DFT results

1. clean W(110), surface W atom (bonded to 10 W, and to 2 Si of the adsorbate; level with the adsorbate-free surface's top heavy atom) beside reacted Si2Cl6 (split into ClSi (on W), Cl2Si (on W) and 3 × Cl (on W)), θ = 0.88 nm⁻²: r2SCAN ΔSCF on r2SCAN+rVV10 geometries (remark: its lab check passed, but had no case like this; other products may be lower) core-level W 4f7/2 binding energy (from the Fermi level, calibrated to one measured line) 30.95 eV, core-level W 4f7/2 binding-energy shift (relative to the substrate's own line) -0.44 eV, initial-state part of the W 4f7/2 shift (relative to the substrate's own line) -0.44 eV, final-state (screening) part of the W 4f7/2 shift (relative to the substrate's own line) 0.00 eV